First-principles data

r²SCAN predicts that Hf2Ti2N3 (C2/m) has a closest Ti–N contact distance of 2.07 Å and a closest Hf–N contact distance of 2.21 Å. r2SCAN+rVV10 predicts that a (2 1 0) slab of GeO<sub>3</sub>Sn (P2<sub>1</sub>/c) (top layer 2 O, then Sn<sub>2</sub>Ge<sub>2</sub>) has an out-of-plane displacement of outer oxygen atoms (positive away from the slab centre) of -0.09 Å.